Fm-3m Ag(111) on P-3m1 Sm2O2S(0001) was studied in r²SCAN+rVV10, where its shortest distance across equals 2.49 Å.

Within r²SCAN+rVV10, Co (10-10) [P63/mmc] on top of SrCaSi (001) [Pnma] is found to have a shortest distance across of 2.38 Å and an interface dipole of 2.55 eV.

Within r²SCAN+rVV10, Hf2Ge (112) [I4/mcm] on top of ZnS (110) [F-43m] is found to have a shortest distance across of 2.42 Å and an interface dipole of -1.01 eV.

SrPd5 (10-10) [P6/mmm] on top of KNdS2 (0001) [R-3m], fit 3 was studied in r²SCAN+rVV10, where its shortest distance across equals 3.09 Å and its interface dipole equals 2.87 eV.